Computed values

## Ag2WBr6 in R-3, no. 148, -0.75% biaxial strain in the (0001) plane
r2SCAN-L results
reflectance R at λ = 589 nm: 21.27 %
589 nm refractive index: 2.314
Im(ñ) at 589 nm: 0.880
193 nm refractive index: 2.260
Im(ñ) at 193 nm: 0.860

## Mn2YO6 in P-31m
PBEsol results
remark: doubtful: two programs disagree under PBEsol
reflectance R at λ = 589 nm: 30.34 %
589 nm refractive index: 3.406
Im(ñ) at 589 nm: 0.383
Im(ñ) at 193 nm: 1.565